DFT results

At the DFT (PBE) level, titanium orthosilicate [C2221, no. 20] shows a ρ_calc of 1.990 g/cm3, a mean NN distance of 1.689 Å, a length of lattice vector a of 10.92 Å, a b-axis length of 10.97 Å, a lattice parameter c of 7.798 Å and an average Ti-site bond length (4 nearest neighbors) of 1.814 Å.
According to DFT (PBE), C3 Hf1 Si2 [P63mc, no. 186] has a ρ_calc of 6.097 g/cm3, a mean NN distance of 1.943 Å, a length of lattice vector a of 3.231 Å, a lattice parameter c of 16.31 Å and an average Hf-site bond length (4 nearest neighbors) of 2.124 Å.
According to DFT (r2SCAN), O8 Si3 Sn1 [C2/m, no. 12] has a ρ_calc of 5.217 g/cm3, a mean NN distance of 1.804 Å, a length of lattice vector a of 8.559 Å, a b-axis length of 5.666 Å, a lattice parameter c of 4.347 Å and a conventional-cell β of 91.71 deg.
According to DFT (PBEsol), rhombohedral antimony has a ρ_calc of 6.761 g/cm3, a mean NN distance of 2.930 Å, a length of lattice vector a of 4.325 Å, a lattice parameter c of 11.07 Å and an average Sb-site bond length (6 nearest neighbors) of 3.116 Å. Experiment gives it a density of 6.69 g/cm³ (300 K) and a = 4.307, c = 11.273 Å (trigonal).